{"formula": "am-InGaZnO₄", "case": "O atom (bonded to 2 In and 2 Ga; 3.67 Å from the defect) at interstitial H (charge -1; as H on metal; nearest metals Zn at 1.7 Å, Ga at 1.7 Å, Zn at 2.7 Å, Ga at 3.2 Å and Ga at 3.2 Å)", "xc": "LAK on r2SCAN geometries", "remark": "such values missed their lab check; a learned potential made the glass; usually not the lowest form at this charge", "nuclear quadrupole coupling constant C_Q of ¹⁷O [MHz]": 2.55}
{"formula": "amorphous SiO2 with 4.1 OH per nm²", "case": "reaction [C5H12O2Si]H* + RuO4 → [C5H12O2Si]ORuO2(OH)* at a full inhibitor layer of trimethoxy(propyl)silane (bound by Si(nPr)(OMe)3 + H* → SiC5H13O2* + CH4O; 2.8 per nm²), less one molecule per cell,, 1.45 nm² cell, gas at 10 Pa", "xc": "transition-state theory on optB88-vdW//r2SCAN+rVV10", "remark": "not checked against measurements; one patch of a glass that a learned potential made; the slab has a lower form; with estimated vibrations", "Arrhenius activation energy for reaction from the adsorbed state (250 °C) [eV]": 0.86, "decadic logarithm of the rate coefficient in s⁻¹ for reaction out of the adsorbed state at 250 °C": 3.0, "log10 of the reverse rate constant in s⁻¹ at 250 °C": -3.6, "log10 of the reactive sticking coefficient at 250 °C": -6.1}
{"formula": "3.5 Si/nm² at the interface of two hcp Ru(0001) crystals", "case": "listed from the bottom up, close-packed rows parallel", "xc": "r2SCAN + Landauer transport", "remark": "this method missed its lab check on sharp joins of pure metals; an idealized interface", "resistance-area product [fΩ m²]": 0.453, "⟨R⟩, average electron reflection probability [%]": 43.5, "Landauer conductance per unit cross-sectional area [×10¹⁵ S/m²]": 0.9597}
{"formula": "a-HfO₂ with a surface OH coverage of 6.7 per nm²", "case": "reaction HCOOH → O2CH* + H* (by O-H scission), 1.19 nm² cell", "xc": "r2SCAN+rVV10", "remark": "not checked against measurements; one patch of a glass that a learned potential made; other bonds change too", "final-state energy with products adsorbed, relative to reactants at infinite separation [eV]": -1.55}
{"formula": "(2×1) phase of Cl-capped Si(001)", "case": "reaction BH3(g) + Cl* → BH2* + HCl(g) (exchange with a surface group; the two bonds swap partners) at a surface Si atom, 2.36 nm² cell", "xc": "r2SCAN+rVV10", "remark": "its k-points omit Γ, so the gap may be too wide", "lowest unoccupied energy level of the product slab with respect to vacuum, without any gaseous by-product [eV]": -4.47}